We ran DD-RSH-CAM on B on Zn's site in zincite (ZnO) (remark: a further charge may be stable; this method missed its lab check) and found that its highest stable charge q is 1 e and its lowest stable defect charge state is 0.00 e. When a Ru_C center in cubic carbon in Fd-3m is calculated with DD-RSH-CAM, the highest stable charge q is 1 e and the lowest stable defect charge state is -1 e. We ran HSE06 on a Na_i center in α-gallia (remark: a lower state may be missing; this method missed its lab check) and found that its highest stable charge q is 1 e and its lowest stable defect charge state is 0.00 e. When a Ni_i center in 2H-tungsten disulphide in P63/mmc is calculated with r2SCAN+rVV10 with HSE06 band edges (remark: a lower state may be missing; a further charge may be stable), the highest stable charge q is 1 e and the lowest stable defect charge state is 0.00 e. When a Be_Ga center in rhombohedral indium gallium zinc oxide in R3m is calculated with HSE06 (remark: the carriers may be the host's own; a charge may not be stable; not checked against measurements), the highest stable charge q is 1 e. When Ni interstitial inside the layer of free-standing monolayer 2H-MoS2 is calculated with HSE06 (remark: a further charge may be stable), the highest accessible stable charge state q is 1 e and the lowest thermodynamically stable charge state is 0.00 e. When a C_Se center in zinc blende ZnSe is calculated with r2SCAN with HSE06 band edges (remark: a further charge may be stable), the highest stable charge q is 0.00 e and the lowest stable defect charge state is -2 e. We ran HSE06 on interstitial Mo in α-quartz GeO2 in P3121 (remark: a lower state may be missing; a charge may not be stable; the carriers may be the host's own; this method missed its lab check) and found that its highest stable charge q is 6 e. When a H_i center in monoclinic arsenic(III) selenide in P21/c is calculated with HSE06 (remark: a lower state may be missing), the highest stable charge q is 1 e and the lowest stable defect charge state is -1 e. When As on N's site in wurtzite InN in P63mc is calculated with DD-RSH-CAM (remark: a charge may not be stable; this method missed its lab check), the highest stable charge q is 2 e. When a Na_Si center in diamond cubic silicon is calculated with HSE06, the highest stable charge q is 1 e. When interstitial Cu in zinc-blende InP in F-43m is calculated with r2SCAN+rVV10 with HSE06 band edges (remark: a lower state may be missing), the highest stable charge q is 1 e and the lowest stable defect charge state is 0.00 e. When a Cr_i center in monoclinic ordered Ga0.125Al0.875N in Cm (alloy with an ordered atomic arrangement) is calculated with DD-RSH-CAM (remark: a lower state may be missing; a further charge may be stable; this method missed its lab check), the highest stable charge q is 3 e and the lowest stable defect charge state is 0.00 e. We ran DD-RSH-CAM on a Cr_i center in normal spinel magnesium aluminum oxide (remark: a lower state may be missing; the carriers may be the host's own; a charge may not be stable; this method missed its lab check) and found that its highest stable charge q is 4 e. When a Co_i center in alpha-germanium monotelluride in R3m is calculated with DD-RSH-CAM (remark: a lower state may be missing; a further charge may be stable; this method missed its lab check), the highest stable charge q is 2 e and the lowest stable defect charge state is 0.00 e. When a Cl_i center in 2H-tungsten diselenide is calculated with DD-RSH-CAM (remark: a lower state may be missing; this method missed its lab check), the highest stable charge q is 1 e and the lowest stable defect charge state is -1 e. We ran r2SCAN with HSE06 band edges on a La_Si center in zircon (ZrSiO4) (remark: a further charge may be stable; this method missed its lab check) and found that its highest stable charge q is 3 e and its lowest stable defect charge state is -1 e. When a S_O center in anatase titania in I41/amd is calculated with r2SCAN with HSE06 band edges (remark: a further charge may be stable), the highest stable charge q is 6 e and the lowest stable defect charge state is 0.00 e. We ran r2SCAN with HSE06 band edges on a Mg_i center in B-tantalum(V) oxide (remark: a lower state may be missing; a further charge may be stable) and found that its highest stable charge q is 2 e and its lowest stable defect charge state is 1 e. When a Sc_Sn center in romarchite (stannous oxide) is calculated with HSE06 (remark: a further charge may be stable; this method missed its lab check), the highest stable charge q is 1 e and the lowest stable defect charge state is 0.00 e. We ran r2SCAN with HSE06 band edges on a Cu_Ga center in wurtzite gallium(III) nitride (remark: this method missed its lab check) and found that its highest stable charge q is 1 e and its lowest stable defect charge state is -2 e. We ran DD-RSH-CAM on Pd on Si's site in 3C-SiC in F-43m and found that its highest stable charge q is 2 e and its lowest stable defect charge state is -1 e. We ran r2SCAN with HSE06 band edges on an As_Al center in alpha-aluminium oxide (remark: a further charge may be stable) and found that its highest stable charge q is 2 e and its lowest stable defect charge state is -4 e. When a Na_Pb center in tetragonal lead titanium oxide in P4mm is calculated with r2SCAN with HSE06 band edges (remark: this method missed its lab check), the highest stable charge q is 0.00 e and the lowest stable defect charge state is -1 e.